Computed values

Formula  Case  Functional  Remark  Result
missing Ge atom close to the HfO₂/Ge(001) heterointerface  interface 1: upper (001) face of Ge next to HfO₂, distance into Ge: 1.8 Å, site coordination: 4 Ge  DFT-HSE06  one site in one model; one charge is only metastable; includes a wider rearrangement of the stack; not converged with the cell's size; this method missed its lab check  ε(-3/-4) − E_VBM, Ge 1.19 eV; thermodynamic transition level (-3/-4), energy below the conduction band minimum of Ge -0.52 eV; (-3/-4) charge transition level above the VBM of amorphous HfO₂ 3.05 eV; conduction band minimum of amorphous HfO₂ minus the (-3/-4) charge transition level 2.50 eV
oxygen vacancy with added fluorine near the interface between Al₂O₃ and (001) germanium  0.4 Å into amorphous Al₂O₃ from interface 1, the upper Ge(001) face against Al₂O₃  DFT-r2SCAN  one site in one model; includes a wider rearrangement of the stack; its depth differs with its charge; the same calculation in HSE06 missed its lab check  ε(+1/-1) − E_VBM, Ge 0.16 eV
near-interface O vacancy in GeO₂/Ge(110)  site in the amorphous GeO₂ film, 0.3 Å off interface 1, CN = 2 (Ge)  DFT-r2SCAN  one site in one model; one charge is only metastable; the carrier is trapped on other atoms nearby; the same calculation in HSE06 missed its lab check  ε(0/-1) − E_VBM, Ge 2.06 eV